Relaxed structures from a DFT study of the aqueous equilibrium [MoO(OH)3(H2O)] + C6H8O7 ⇌ [MoO(C6H5O7)(H2O)2] + 2 H2O; ligand, in any protonation state: citrate

They can include metastable forms and fragments. Learned potentials proposed many of the starting structures.

A dissolved species (6 C, 9 H, 1 Mo and 10 O atoms, doublet), relaxed in B3LYP-D4 in a continuum of water:
26
pbc="F F F"
Mo -1.284 1.445 -1.563
O -0.368 -0.377 -0.491
C 0.743 0.017 0.328
C 1.615 -1.198 0.653
C 0.844 -2.34 1.27
O -0.36 -2.508 1.14
O 1.617 -3.181 1.946
C 0.244 0.719 1.606
C -0.742 1.872 1.463
O -0.951 2.608 2.423
O -1.402 2.03 0.342
C 1.512 1.03 -0.546
O 0.768 1.632 -1.426
O 2.704 1.253 -0.384
H 2.445 -0.91 1.312
H 2.06 -1.593 -0.276
H 1.106 1.086 2.18
H -0.265 -0.024 2.242
O -0.976 0.24 -3.29
O -2.923 0.46 -1.394
O -1.63 2.89 -2.344
H -0.86 -1.094 -0.035
H 1.085 -3.932 2.275
H -1.564 -0.525 -3.427
H -0.068 -0.052 -3.485
H -3.35 0.454 -0.52

A dissolved species (6 C, 9 H, 1 Mo and 10 O atoms, doublet), relaxed in B3LYP-D4 in a continuum of water:
26
pbc="F F F"
Mo -1.37 0.658 -1.022
O -0.118 0.739 0.409
C 0.908 -0.253 0.373
C 2.136 0.26 1.115
C 2.718 1.518 0.518
O 2.466 1.945 -0.593
O 3.577 2.118 1.345
C 0.375 -1.537 1.037
C -0.948 -2.09 0.503
O -1.314 -3.209 0.884
O -1.654 -1.369 -0.307
C 1.207 -0.55 -1.118
O 0.227 -0.183 -1.914
O 2.212 -1.125 -1.499
H 2.927 -0.507 1.109
H 1.882 0.442 2.169
H 1.13 -2.334 0.978
H 0.218 -1.324 2.108
O -2.984 1.077 0.333
O -2.842 -0.209 -2.379
O -1.417 2.134 -1.833
H 3.958 2.905 0.91
H -3.756 0.484 0.298
H -2.749 1.175 1.274
H -3.627 0.324 -2.597
H -3.162 -1.088 -2.104

A dissolved species (6 C, 9 H, 1 Mo and 10 O atoms, doublet), relaxed in B3LYP-D4 in a continuum of water:
26
pbc="F F F"
Mo 1.382 0.984 -1.606
O -0.292 0.917 -0.257
C -0.285 -0.136 0.742
C -0.936 0.379 2.02
C -0.215 1.554 2.641
O 0.886 1.94 2.301
O -0.849 2.174 3.639
C -1.052 -1.353 0.209
C -0.55 -1.873 -1.114
O 0.276 -1.31 -1.821
O -1.111 -3.019 -1.458
C 1.205 -0.51 0.952
O 2.016 -0.133 0.011
O 1.533 -1.178 1.921
H -0.97 -0.431 2.766
H -1.981 0.658 1.813
H -1.025 -2.167 0.948
H -2.114 -1.085 0.076
O 2.675 0.124 -2.733
O 0.138 1.263 -3.053
O 2.03 2.498 -1.269
H -1.189 1.108 -0.589
H -1.724 1.787 3.822
H -0.778 -3.311 -2.33
H 2.573 0.207 -3.696
H 0.356 0.912 -3.933

A dissolved species (6 C, 9 H, 1 Mo and 10 O atoms, doublet), relaxed in B3LYP-D4 in a continuum of water:
26
pbc="F F F"
Mo -2.125 -1.035 -0.336
O -0.089 0.033 -0.761
C 0.781 -0.1 0.376
C 1.885 0.948 0.32
C 1.374 2.368 0.316
O 0.224 2.7 0.534
O 2.343 3.248 0.056
C 1.377 -1.517 0.41
C 0.415 -2.7 0.357
O 0.823 -3.82 0.65
O -0.815 -2.522 -0.058
C -0.137 0.088 1.603
O -1.39 -0.176 1.38
O 0.315 0.397 2.697
H 2.504 0.788 -0.576
H 2.556 0.834 1.186
H 2.006 -1.634 1.303
H 2.043 -1.628 -0.463
O -2.872 0.898 -0.787
O -2.066 -1.404 -2.224
O -3.526 -1.731 0.268
H 0.367 -0.226 -1.581
H 1.982 4.155 0.087
H -2.857 1.222 -1.705
H -2.57 1.63 -0.218
H -2.547 -0.819 -2.834

A dissolved species with 12 outer waters (6 C, 33 H, 1 Mo and 22 O atoms, doublet), relaxed in B3LYP-D4 in a continuum of water:
62
pbc="F F F"
Mo -0.182 0.603 -1.093
O 0.972 0.46 0.458
C 1.951 -0.573 0.421
C 3.178 -0.148 1.223
C 3.785 1.144 0.728
O 3.665 1.553 -0.416
O 4.472 1.791 1.659
C 1.335 -1.85 1.019
C -0.003 -2.275 0.43
O -0.498 -3.354 0.832
O -0.587 -1.535 -0.432
C 2.302 -0.84 -1.063
O 1.408 -0.365 -1.903
O 3.272 -1.492 -1.411
H 3.951 -0.931 1.16
H 2.909 -0.048 2.284
H 2.035 -2.693 0.933
H 1.169 -1.682 2.095
O -1.88 0.975 0.064
O -1.47 -0.062 -2.587
O 0.047 2.154 -1.693
H 4.755 2.716 1.328
H -2.54 0.226 0.13
H -1.791 1.43 0.973
H -2.358 0.416 -2.697
H -1.657 -1.047 -2.725
O -4.717 -1.514 -2.374
H -4.353 -1.518 -1.453
H -5.618 -1.864 -2.318
O 2.849 2.271 3.98
H 3.551 2.09 3.325
H 3.141 3.07 4.445
O -2.185 -2.517 -3.129
H -2.069 -3.206 -2.425
H -3.142 -2.306 -3.101
O 0.663 -2.316 -3.938
H 0.911 -1.651 -3.268
H -0.298 -2.423 -3.825
O -3.021 -2.995 2.085
H -2.15 -3.224 1.695
H -3.532 -3.818 2.054
O 0.992 2.739 1.986
H 1.588 2.595 2.761
H 1.066 1.915 1.451
O -3.3 -1.286 -0.065
H -3.422 -1.822 0.754
H -2.424 -1.596 -0.388
O 4.94 4.215 0.877
H 5.275 4.771 1.598
H 3.988 4.478 0.757
O -3.821 0.989 -2.951
H -4.327 0.157 -2.774
H -4.078 1.6 -2.244
O 2.293 4.659 0.504
H 1.797 3.992 1.042
H 1.936 5.519 0.772
O -1.624 2.173 2.337
H -0.681 2.485 2.315
H -2.166 2.976 2.369
O -1.958 -4.464 -1.222
H -2.851 -4.671 -0.907
H -1.495 -4.077 -0.44

A dissolved species with 12 outer waters (6 C, 33 H, 1 Mo and 22 O atoms, doublet), relaxed in B3LYP-D4 in a continuum of water:
62
pbc="F F F"
Mo 0.392 -0.27 -1.172
O 1.832 0.516 -0.138
C 2.966 -0.326 0.067
C 4.215 0.561 0.161
C 4.203 1.545 -0.989
O 4.23 1.19 -2.161
O 4.117 2.808 -0.619
C 2.738 -1.14 1.351
C 1.397 -1.859 1.428
O 1.193 -2.61 2.41
O 0.512 -1.672 0.526
C 3.058 -1.307 -1.13
O 1.947 -1.387 -1.823
O 4.046 -1.985 -1.358
H 5.116 -0.067 0.096
H 4.217 1.092 1.12
H 3.54 -1.879 1.491
H 2.781 -0.455 2.213
O -1.136 0.534 0.017
O -1.013 -1.716 -1.784
O 0.171 0.765 -2.484
H 3.97 3.412 -1.426
H -1.753 1.169 -0.45
H -1.003 0.815 0.996
H -1.863 -1.282 -2.148
H -1.324 -2.421 -1.125
O -3.161 -1.166 1.132
H -3.519 -0.437 1.694
H -2.463 -0.718 0.612
O -2.778 2.003 -1.42
H -3.555 2.387 -0.983
H -2.372 2.733 -1.914
O 3.566 4.321 -2.668
H 2.792 3.86 -3.083
H 3.231 5.187 -2.389
O -0.9 1.112 2.489
H -0.86 0.212 2.899
H 0.004 1.513 2.529
O -3.725 1.046 2.685
H -4.199 1.76 2.232
H -2.784 1.318 2.674
O -1.256 -1.49 3.333
H -0.471 -2.006 3.053
H -1.9 -1.595 2.604
O 1.52 2.938 -3.843
H 1.062 2.23 -3.35
H 0.809 3.486 -4.21
O 1.566 2.149 2.089
H 1.533 3.08 1.823
H 1.67 1.645 1.25
O -4.962 -1.656 -0.909
H -5.766 -1.134 -0.772
H -4.403 -1.487 -0.111
O -3.16 -0.543 -2.647
H -3.065 0.377 -2.321
H -3.88 -0.93 -2.087
O -2.06 -3.495 -0.168
H -1.443 -3.964 0.449
H -2.585 -2.912 0.411
O -0.36 -4.744 1.574
H 0.165 -3.996 1.947
H -0.839 -5.117 2.329

A dissolved species with 12 outer waters (6 C, 33 H, 1 Mo and 22 O atoms, doublet), relaxed in B3LYP-D4 in a continuum of water:
62
pbc="F F F"
Mo -0.786 2.07 -1.113
O 0.316 0.376 0.001
C 1.424 0.875 0.746
C 2.471 -0.231 1.012
C 1.882 -1.41 1.746
O 1.694 -1.41 2.958
O 1.554 -2.419 0.961
C 0.93 1.548 2.037
C -0.209 2.551 1.924
O -0.545 3.172 2.939
O -0.848 2.715 0.807
C 2.061 1.933 -0.181
O 1.272 2.434 -1.06
O 3.247 2.258 -0.057
H 3.276 0.198 1.622
H 2.881 -0.563 0.05
H 1.767 2.045 2.548
H 0.567 0.769 2.725
O -0.512 0.713 -2.646
O -2.429 1.135 -0.831
O -1.173 3.477 -1.951
H -0.292 -0.256 0.5
H 0.867 -3.058 1.392
H -0.929 -0.185 -2.419
H 0.456 0.488 -2.889
H -2.803 1.015 0.08
O 1.832 -0.165 -3.241
H 2.662 0.28 -2.946
H 1.773 -1.006 -2.733
O -1.447 -1.34 0.881
H -2.192 -0.786 1.206
H -1.628 -1.518 -0.072
O -3.269 2.662 3.272
H -3.399 2.454 4.21
H -2.336 2.964 3.207
O -3.409 0.504 1.619
H -3.367 1.258 2.264
H -4.341 0.24 1.583
O 0.308 -3.307 4.455
H -0.308 -2.838 5.038
H 0.832 -2.601 4.013
O 1.278 -2.493 -1.833
H 1.63 -3.343 -2.138
H 1.457 -2.462 -0.869
O -3.413 -2.557 -3.433
H -3.261 -2.745 -4.373
H -3.967 -3.287 -3.115
O -4.183 0.141 -2.732
H -3.919 -0.771 -2.959
H -3.522 0.448 -2.071
O -0.445 -3.736 1.845
H -0.996 -2.956 1.602
H -0.36 -3.696 2.827
O 4.203 1.084 -2.537
H 4.906 0.437 -2.371
H 4.072 1.533 -1.681
O -1.341 -1.648 -1.882
H -2.003 -2.096 -2.455
H -0.488 -2.134 -1.958
O 3.938 4.632 -1.414
H 4.856 4.811 -1.164
H 3.713 3.797 -0.949

A dissolved species with 12 outer waters (6 C, 33 H, 1 Mo and 22 O atoms, doublet), relaxed in B3LYP-D4 in a continuum of water:
62
pbc="F F F"
Mo -0.105 1.535 -0.647
O 0.82 -0.203 0.48
C 1.971 0.201 1.229
C 2.925 -0.987 1.492
C 2.222 -2.164 2.122
O 1.937 -2.228 3.308
O 1.91 -3.117 1.252
C 1.525 0.905 2.519
C 0.569 2.077 2.365
O 0.331 2.785 3.351
O -0.008 2.31 1.226
C 2.718 1.197 0.311
O 2.006 1.662 -0.667
O 3.886 1.502 0.523
H 3.717 -0.645 2.17
H 3.375 -1.296 0.541
H 2.403 1.26 3.076
H 1.016 0.173 3.166
O -0.153 0.102 -2.126
O -1.873 0.984 -0.179
O -0.256 2.936 -1.574
H 0.16 -0.779 1.003
H 1.228 -3.754 1.646
H -0.836 0.236 -2.859
H 0.735 -0.264 -2.541
H -2.438 0.435 -0.788
O -2.642 -0.502 3.205
H -2.951 0.356 2.806
H -3.45 -0.994 3.413
O 1.936 -0.852 -3.135
H 2.235 -1.576 -2.531
H 2.619 -0.139 -3.111
O -0.936 -1.774 1.546
H -1.627 -1.313 2.092
H -1.325 -1.982 0.665
O -1.451 -2.28 -1.108
H -0.861 -1.581 -1.457
H -1.107 -3.115 -1.458
O -2.004 0.541 -3.917
H -2.074 1.531 -3.974
H -1.87 0.218 -4.821
O 3.527 1.388 -2.992
H 3.011 1.7 -2.219
H 3.29 1.99 -3.714
O -3.355 1.785 1.956
H -2.942 2.583 2.36
H -2.81 1.58 1.158
O -2.127 4.018 3.097
H -2.45 4.206 3.991
H -1.217 3.657 3.223
O -3.484 -0.509 -1.793
H -3.128 -0.186 -2.648
H -2.97 -1.327 -1.622
O 2.592 -2.976 -1.541
H 2.289 -3.028 -0.612
H 2.306 -3.807 -1.947
O -0.183 -4.343 2.21
H -0.616 -4.96 1.599
H -0.624 -3.471 2.057
O -2.132 3.229 -3.721
H -1.775 3.753 -4.454
H -1.475 3.317 -3.003
